Simulation summary

1. Nb2SSeTe2 [P3m1], P3m1 order with 31% unlike pairs: DFT (LDA) (remark: doubtful: it includes the strain energy of another functional's geometry) energy relative to the P3m1 order with 8% unlike pairs -7.315 meV/atom